DFT results

With RPBE, we obtain for W diffusion along the coincidence interface of Ru(0001) with N-terminated wurtzite AlN(000-1) (matched at 4:3 surface cells, rotated by 30°, AlN strained by 0.5% and 0.5%) (remark: the same calculation in r2SCAN missed its lab check; an idealized interface) an energy of the substitutional W above the most stable state of W there of 0.00 eV and an energy of the pair of substitutional W and a vacancy on Ru sites above the most stable state of W there of 0.86 eV.